First-principles data

Crystal	System	Theory	Remark	Result
vertical stack of 4 MoS2 monolayers in the order AbA/CaC/AcA/CbC	sites labeled bottom to top, uppercase for anions and lowercase for cations	rev-vdW-DF2	not checked against measurements; this method probably binds layers somewhat too strongly	interlayer binding energy (per interface) 22.68 meV/Å²
bilayer of PtSSe (Se-Pt-S from the bottom) on GaS sliding from AbbA BaC to AbbA CbA stacking	stacking written from the bottom layer up, anion sites capitalized, lattice mismatch fully accommodated by strain	LDA	not checked against measurements; the LDA lacks long-range dispersion	interlayer binding energy (in AbbA BaC stacking) 9.38 meV/Å²